| Crystal | Case | Method | Remark | Initial-state Si 2p BE shift vs. pristine bulk (one atom, 2.6 Å from defect center) [eV] | Initial-state C 1s BE shift vs. pristine bulk (one atom, 3.0 Å from defect center) [eV] | Initial-state C 1s core-level binding-energy shift relative to the perfect crystal (single atom 3.4 Å from the defect center, lower value of the 2 inequivalent sites at that distance) [eV] | C 1s BE(defective) − BE(pristine), initial state only, single atom, higher-valued of 2 kinds of site at 3.4 Å from the defect centre [eV] | Initial-state E_B(defective) − E_B(pristine) for Si 2p, averaged over 4 atoms 4.0 Å from the defect center [eV] | Initial-state Si 2p BE shift vs. pristine bulk (one atom, 4.5 Å from defect center) [eV] |
|---|---|---|---|---|---|---|---|---|---|
| 4H-SiC | Ti substitutional on Si paired with C on the Si site, 4H, q = 0, Si site (4 × C at 1.88–1.89 Å) | r²SCAN | such values missed their lab check | 0.06 | 0.73 | -0.40 | 0.25 | 0.01 | -0.06 |